## low-density amorphous InGaZnO4 (5.53 g/cm³), O atom (bonded to 2 In, 1 Ga and 1 Zn; 3.61 Å from the defect) at an O vacancy (charge +2; the missing O was bonded to 2 In and 1 Ga; nearest metals In at 2.4 Å, In at 2.5 Å, Ga at 2.9 Å, Ga at 3.0 Å and Zn at 3.1 Å)
DFT (r2SCAN) results
remark: not checked against measurements; a learned potential made the glass; without the cell's charged background, about 0.2 eV higher per unit of positive charge; with the core hole its sign may differ
initial-state O 1s core-level shift (CLS) from the mean O binding energy in the defect-free film: 0.55 eV
O 1s binding energy shift without final-state effects, relative to the same atom in the absence of the defect: 0.05 eV